Computed values

Crystal & Space group & Theory & Calculated E_g^dir [eV] \\
\hline
TeOBr4 & I4/m & B3PW91 & 1.352 \\